Calculated properties

Within WC, a neutral B vacancy in Sc2HfB6 (P6/mmm) (27-atom cell) is found to have a density of states N(E) averaged over approximately EF ± 0.4 eV of 0.314 states/eV per atom. V2ZrHfSe8 (No. 12) was studied in r2SCAN+D3(BJ), where its density of states N(E) averaged over approximately EF ± 0.4 eV equals 0.421 states/eV per atom and its largest atomic spin magnetic moment equals 1.458 μ_B.